{"compound": "C1 N4 Ti4 V1", "space_group": "No. 71", "system": "(001) slab, 22.3 Å thick film", "method": "PBE", "density of states within about 0.2 eV of the Fermi energy [states/eV per atom]": 0.442}
{"compound": "zinc-blende AlAs", "space_group": "F-43m", "system": "(110) surface, 6.1 Å film", "method": "PW91", "conduction band minimum below the vacuum level [eV]": 5.0, "measured": "AlAs (F-43m): electron affinity 3.5 eV (approximate value)"}
{"compound": "NbAs (niobium monoarsenide)", "space_group": "No. 9", "method": "PBE", "crystallographic density Dx [g/cc]": 7.866, "average nearest-neighbor distance [Å]": 2.631, "mean As–neighbor distance (6 nearest neighbors) [Å]": 2.635, "measured": "NbAs (tetragonal, I41md): density 7.93 g/cm³"}
{"compound": "Ge1 N2 O1 Si1", "space_group": "No. 8", "system": "carbon at the nitrogen position (C_N) (next to 2 Ge and 1 Si), on 1 of 12 sublattice sites", "method": "PBE", "cell parameter a [Å]": 5.694, "unit-cell edge length b [Å]": 9.169, "lattice constant c [Å]": 5.072, "⟨dNN⟩ (dopant site, 3-fold coordination) [Å]": 1.874, "change in average atomic volume [%]": 0.956}
{"compound": "Sc2YInAl2N6", "space_group": "P1", "method": "PBE", "ΔHf [eV atom⁻¹]": -1.2}
{"compound": "wurtzite MgTe", "space_group": "P63mc", "system": "(10-10) surface, 7.9 Å film", "method": "LDA", "remark": "doubtful: it includes the strain energy of another functional's geometry", "γ_surf [J/m²]": 0.4}
{"compound": "HfTiGe2", "space_group": "Amm2", "system": "(010) surface, 5.8 Å film", "method": "LDA", "vacuum work function [eV]": 4.1}
{"compound": "rutile vanadium(IV) oxide", "system": "(001) slab, 5.6 Å thick film", "method": "revPBE", "net magnetic moment μ [μB/atom]": 0.3}
{"compound": "Te (tellurium)", "space_group": "No. 221", "system": "(001) slab, 9.6 Å thick film", "method": "PET-OMAD-S (machine-learned potential)", "γ_surf [J/m²]": 0.1}
{"compound": "Ca2 F6 Sr1", "space_group": "No. 139", "system": "neutral fluorine-site vacancy (V_F) (10-fold site), periodic cell with 36 atoms", "method": "r²SCAN", "average displacement of first-nearest-neighbor atoms away from the defect site [Å]": 0.002, "largest displacement magnitude among host-lattice atoms [Å]": 0.062}
{"compound": "Sr2N (distrontium nitride)", "space_group": "No. 166", "system": "(11-20) slab, 7.6 Å thick film", "method": "PBE", "ionization potential [eV]": 1.9}
{"compound": "zinc-blende BP", "space_group": "F-43m", "system": "(110) surface, 11.2 Å film", "method": "PBE", "remark": "doubtful: it includes the strain energy of another functional's geometry", "γ_surf [J/m²]": 2.0}